When O vacancy with added N near the amorphous Al$_2$O$_3$/amorphous InGa$_3$Zn$_2$O$_8$ interface (0.3 Å deep in a-InGa$_3$Zn$_2$O$_8$, measured from interface 1) is calculated with HSE (remark: one site in one model; includes a wider rearrangement of the stack; a lower structure may be missing; not checked against measurements), the nitrogen binding energy (positive when bound, relative to the free atom) for a charge-conserving reaction at q = +2 is 2.29 eV, the binding energy of N relative to a free N atom (positive if bound), Fermi level at the VBM of amorphous InGa$_3$Zn$_2$O$_8$ is 5.46 eV and the E$_{bind}$ of N (isolated-atom reference, positive = stable against loss of the atom), E$_F$ at the amorphous InGa$_3$Zn$_2$O$_8$ CBM is 3.84 eV.
We ran ωB97M-V/SMD//B3LYP-D4 on the fifth intermediate in the aqueous cleavage of the Si-N bond of Si(NH2)2F-NHSiH3 (a cluster model of silicon nitride) by water (helped by H2PO4⁻) (3 further explicit waters, etchant at 1 mol/L, associative path; at this point: adduct) and found that its Si-N Wiberg bond order (bond to the leaving group) is 0.67, its intrinsic atomic orbital (IAO) charge on the Si center is 1.81 e and its IAO charge on the leaving N is -1.20 e.
When gaseous TaMeCl4 (name: tetrachloro(methyl)tantalum) is calculated with ωB97M-V without VV10//ωB97X-D3(BJ) (remark: not checked against measurements), the average static electronic dipole polarizability is 17.0 Å^3.
When migration of the sulfur interstitial in diamond-cubic Ge (path: the lowest for long-range travel, charge 0) is calculated with DD-r²SCAN, the activation energy for migration is 1.38 eV.
When CpH adsorbed on bare Ir(111) (coverage 0.98 × 10¹⁴ cm⁻², molecular state) is calculated with r²SCAN+rVV10, the length of the shortest adsorbate-to-surface C-Ir bond is 2.12 Å and the largest Δd(C-C) on adsorption is 0.172 Å.
We ran r²SCAN+rVV10 on a shorted capacitor of polar (Pca21) Hf0.5Zr0.5O2 (001) between W(110) electrodes (8 cation planes thick, ordered alloy, bcc W strained to fit the film, abrupt single-domain model, polarization counted from cubic fluorite, with 1 O added for each outermost cation at its top interface, polarized toward the top interface, at the interface that the polarization points away from) (remark: not checked against measurements) and found that its distance between the film's outermost cation plane and the first electrode plane is 2.78 Å, its electrode rumpling (first atomic layer) is 0.22 Å, its Bader charge per unit area of the electrode half nearer the interface is 3.23 e/nm², its average atoms-in-molecules (AIM) charge q(O) of the film's outermost oxygen is -1.26 e and its maximum protrusion of film oxygen beyond the film's outermost cations is 1.47 Å.
When the gas-phase electron-impact dissociative ionization AlCl(NH₃) + e⁻ → Cl⁺ + Al(NH₃) + 2e⁻ is calculated with r²SCAN-D4//ωB97X-D3(BJ) (remark: not checked against measurements; a structure keeps a stray imaginary mode), the thermodynamic threshold energy at 0 K is 18.12 eV.
When gaseous HfCpF⁺ (doublet, cation of: (cyclopentadienyl)fluorohafnium) is calculated with ωB97X-D3(BJ), the shortest central atom–ligand distance d(Hf–C) is 2.368 Å, the maximum Hf–C distance (central atom to ligand) is 2.483 Å, the interatomic distance d(Hf-F) is 1.879 Å and the Cp(centroid)–Hf–F is 123 deg.
When one Xe atom in organosilicate glass (SiCOH) with one methyl group to three Si (modelled as Si30C10O55H30) (at one cell's lowest site, centred 2.55 Å from the nearest atom of the undisturbed glass, closest contact Xe to H 3.04 Å) is calculated with PBE0-D3(BJ) on r²SCAN+rVV10 geometries (remark: not checked against measurements; the glass is a bond-switching model), the incorporation energy E$_{inc}$ (free-gas reference, negative means bound) is -0.28 eV.
We ran HSE on β-Ga$_2$O$_3$ (Ga octahedral site) and found that its separation between the gallium atom and each of its 2 nearest oxygen atoms is 1.94 Å, its spring constant along the Ga–O axis for each of the 2 nearest O atoms is 5.8 eV/Å², its d(Ga–O) for the 3rd nearest O atom is 1.94 Å, its spring constant for stretching between gallium and the 3rd closest oxygen atom is 5.4 eV/Å², its d(Ga–O) for the 4th nearest O atom is 2.01 Å and its bond-stretching force constant k between Ga and its 4th closest O atom is 3.1 eV/Å².
When the reaction MoO2(acac)2(g) + 1/4 O2(g) → Mo(s) + 7/2 CH3CHO(g) + 3 CO(g) (acac: acetylacetonate) is calculated with CCSD(T) with measured sublimation enthalpies, the ΔH$_{rxn}$(298 K) is 3.00 eV.
We ran r²SCAN on H interstitial in amorphous In-Ga-Zn-O (In:Ga:Zn = 4:2:3) (H in a hydroxyl, charge state q = +1, hydroxyl O attached to Ga at 1.88 Å and to In at 2.12 Å, next O 1.63 Å from this H) (remark: a learned potential made the glass; this method's wavenumbers just missed their lab check) and found that its ω(O-H), harmonic stretch is 2780 cm⁻¹, its O-H bond length is 1.012 Å and its H Bader charge is 0.62 e.
When the CTB on (112) in V (Im$\bar{3}$m, No. 229) (laterally shifted from the ideal geometry, 3% out-of-plane tension, constant-stress work term included) is calculated with LDA on r²SCAN geometries (remark: not checked against measurements), the fault energy per unit area is 257 mJ/m².
When an O atom (of a hydroxyl; neighbours Ga at 2.01 Å (which has 5 O), In at 2.21 Å (7 O), In at 2.46 Å (6 O); H at 0.971 Å; 0.97 Å from the defect) at interstitial H (charge -1; as a hydroxyl; nearest metals Ga at 2.7 Å, Zn at 2.7 Å, In at 2.9 Å, In at 2.9 Å and In at 3.1 Å) in amorphous mixed oxide of indium, gallium and zinc in the atomic proportions 2:2:1 is calculated with r²SCAN ΔSCF (remark: a learned potential made the glass; metals trap two of the electrons, and in HSE06 such forms are almost never as stable as charge +1; without the cell's charged background, about 0.2 eV higher per unit of positive charge), the O 1s chemical shift in binding energy, referenced to the average of all O sites in the defect-free film is 0.87 eV.
We ran r²SCAN on r²SCAN+rVV10 geometries on an O atom (in CH2O2; bonded to C, and to Si of the surface) of reacted HCOOH (turned into C2H5O2 (with CH3 from the slab, on Si)) on amorphous SiO2 with 2.1 OSiMe3 and 2.1 OH per nm² (adsorbed at an areal density of 0.69/nm²) (remark: one small patch, and a learned potential made the glass; the surface is metastable, as it has a lower form; other products may be lower) and found that its net Bader charge of the oxygen atom in the ground state is -1.40 e, its Bader atomic charge q(O) in the core-hole final state, hole charge counted is -0.79 e and its Bader electrons gained by the adsorbate upon core-hole creation (overestimates the charge transfer) is 0.38.
We ran r²SCAN on a free-standing 0.43 nm diameter [100] nanowire of CoSi (P213) (6 atoms per repeat, as Co3Si3) (remark: partly reconstructed from the ideal cut; magnetic here, unlike the bulk, perhaps spuriously; functionals differ widely on its moments) and found that its maximum atomic magnetic moment is 1.48 μB, its lowest signed atom-resolved magnetic moment (positive along the largest moment) is -1.31 μB and its Σμ_i over all atoms in the 6-atom cell is 1.49 μB.
When a-In-Zn-O (In:Zn = 1:3) containing an H_i defect (charge state -1, H bonded to Zn (1.58 Å) and In (1.95 Å), closest O 2.54 Å away from H) is calculated with r²SCAN (remark: a learned potential made the glass; this method's wavenumbers just missed their lab check), the highest-frequency H vibrational mode (harmonic) is 1843 cm⁻¹ and the H Bader charge is -0.44 e.
We ran rev-vdW-DF2 on O$_2$* dissociation into 2 O* on the N/Ti-terminated TiN(100) surface (remark: this method missed its lab check; no saddle was found on the path) and found that its top of the proposed energy profile, referenced to the adsorbed reactant is 0.00 eV and its maximum energy along the proposed reaction path, relative to the gas-phase reactant is -3.03 eV.
When the gas-phase dissociative electron attachment e⁻ + TaCl3(OiPr) → TaCl2(OiPr)⁻ + Cl is calculated with r²SCAN-D4//ωB97X-D3(BJ) (remark: not checked against measurements), the thermodynamic threshold energy at 0 K is 3.75 eV.
When gaseous Rh(OH)⁺ (quartet, cation of: hydroxorhodium) is calculated with ωB97X-D3(BJ) (remark: a ground state's spin is unsure), the harmonic vibrational wavenumber (mode 1 of 3, in increasing order) is 645 cm⁻¹, the harmonic vibrational wavenumber (mode 2 of 3, in increasing order) is 788 cm⁻¹ and the harmonic vibrational wavenumber (mode 3 of 3, in increasing order) is 3735 cm⁻¹.
When HCl on clean amorphous InGaZnO$_4$ (coverage 0.86 per nm², reacted: split into Cl (on Zn) and H (on O), 1 Cl-H bond opened) is calculated with r²SCAN+rVV10 (remark: not checked against measurements; one small patch, and a learned potential made the glass; other products may be lower), the reactive adsorption energy from the gas (negative if exothermic) is -2.61 eV.
We ran HSE06 ΔSCF on r²SCAN+rVV10 geometries on an O atom (in HO2; bonded to H and O, and to Zr of the surface) of reacted H2O2 (split into HO2 (on Zr) and H (on O)) on clean monoclinic ZrO$_2$($\bar{1}$11) slab (adsorbed at an areal density of 0.75/nm²) (remark: not checked against measurements; other products may be lower; less sure, as electrons probably drifted into a level that the hole pulls down) and found that its O 1s binding energy shift relative to the O atom bonded to H and O in gas-phase H$_2$O$_2$ is -2.27 eV.
We ran r²SCAN+rVV10 on initially unpassivated aluminum (110) surface with hydrogen adsorbed to an areal density of 2.2 atoms/nm² (0.90 nm² supercell) and found that its average Bader charge on added H atoms coordinated to 1 Al is -0.70 e and its average H–Al distance for added H with 1 bonded Al neighbours is 1.593 Å.
When a Hf atom (in C3H9HfNO; bonded to N and O, and to 3 O of the surface) of the adsorbed product of the step (O)2Hf(NEtMe)2* + H2O → (O)2Hf(NEtMe)(OH)* + HNEtMe (earlier: Hf(NEtMe)4 binds at O-H and loses NEtMe as HNEtMe, then the grafted group loses NEtMe as HNEtMe to another O-H) on OH-terminated m-HfO$_2$($\bar{1}$11) (terminal OH: 2.3 nm⁻², bridging OH: 2.3 nm⁻²) (adsorbed at an areal density of 0.76/nm²) is calculated with r²SCAN ΔSCF on r²SCAN+rVV10 geometries (remark: not checked against measurements; the product may have lower forms; less sure for a transition metal in a compound), the chemical shift of the Hf 4f7/2 binding energy relative to hafnium bonded to 4 nitrogen atoms in gaseous tetrakis(ethylmethylamido)hafnium is 0.68 eV, the initial-state part of the Hf 4f7/2 shift (relative to Hf bonded to 4 N in gaseous Hf(NEtMe)4) is 1.31 eV and the final-state (screening) part of the Hf 4f7/2 shift (relative to Hf bonded to 4 N in gaseous Hf(NEtMe)4) is -0.63 eV.
When Pt$_5$Bi$_8$I$_3$ (C2/m, No. 12) (crystal structure from r²SCAN, cell edges b, c, a in order of increasing length) is calculated with LAK (remark: without dispersion, so weakly bound layers or chains may lie too far apart), the average Fermi velocity is 5.05 ×10⁵ m/s.
When AlN (P6$_3$mc, No. 186) (hexagonal wurtzite, hydrostatic expansion) is calculated with RPBE, the σ$_{hyd}$ (tensile, mean linear strain 0.8%) is 4.25 GPa, the σ$_{hyd}$ (tensile, mean linear strain 2%) is 9.83 GPa, the σ$_{hyd}$ (tensile, mean linear strain 4%) is 17.3 GPa, the σ$_{hyd}$ (tensile, mean linear strain 6%) is 22.9 GPa, the σ$_{hyd}$ (tensile, mean linear strain 8%) is 27.0 GPa and the σ$_{hyd}$ (tensile, mean linear strain 10%) is 29.8 GPa.
We ran transition-state theory on rev-vdW-DF2//r²SCAN+rVV10 on the reaction O-H* + HfCl4 → O-HfCl3* + HCl at a full inhibitor layer of aniline (bound by aniline + OH* → C6H6N* + H2O; 4.5 per nm²) on amorphous Al$_2$O$_3$ surface bearing 7.2 OH groups per nm² (1.11 nm² supercell, gas pressure 10 Pa) (remark: not checked against measurements; from a constrained structure, not a true saddle; one patch of a glass that a learned potential made; other bonds change too; the slab has a lower form; with estimated vibrations) and found that its log k (base 10, k in s⁻¹) for the surface reaction from the adsorbed state at 250 °C is -36.2.
We ran B2GP-PLYP-D3(BJ)//ωB97X-D3(BJ) on the gas-phase ion-pair formation e⁻ + Ru(dmae) → Ru⁻ + dmae⁺ (rearranged) + e⁻ (dmae: 2-dimethylaminoethoxo) (remark: not checked against measurements; a ground state's spin is unsure; spin-contaminated; an atom's spin-orbit lowering may be too small) and found that its thermodynamic threshold energy at 0 K is 7.21 eV.
When gaseous Se(NHtBu)2 is calculated with PBE0-D3(BJ), the molecular dipole is 2.33 D, the energy of the highest occupied molecular orbital is -6.13 eV, the calculated HOMO–LUMO gap is 5.82 eV, the E$_{ZPVE}$ is 727.6 kJ mol⁻¹, the standard-state entropy at 298 K is 495 J/(mol K) and the harmonic ν̃ of the most intense IR band is 1250 cm⁻¹.
We ran LDA on r²SCAN+rVV10 geometries on an isolated slab of 9 cation layers cleaved from bulk rutile TiO$_2$ (P42/mnm) along the (001) plane (bare surfaces) (remark: not checked against measurements; these methods wrongly put other TiO2 phases below rutile) and found that its energy above the bulk P42/mnm rutile phase is 508.6 meV per cation.
We ran rev-vdW-DF2//r²SCAN+rVV10 on the reaction Si-H* + MoOCl4 → Si-Cl* + MoHOCl3 on (0001) face of 4H-SiC with a single hydrogen atom on every outermost silicon (surface cell area 0.98 nm²) (remark: r2SCAN+rVV10 missed its lab check on barriers; an electron probably moves on adsorption; on the hexagonally stacked one of this polytype's two terraces) and found that its barrier height measured from the adsorbed state is 1.81 eV.
When the formation of [Ge(HPO$_4$)(OH)$_4$]²⁻ and 2 H$_2$O from [Ge(OH)$_6$]²⁻ and H$_3$PO$_4$ in aqueous solution (ligand, in any protonation state: phosphate) is calculated with ωB97M-V/C-PCM//B3LYP-D4 with no outer waters (remark: not checked against measurements, and ωB97M-V/SMD's mean absolute error on binding constants is 8.1 log units), the log K$_{eq}$ at 25 °C is 27.6.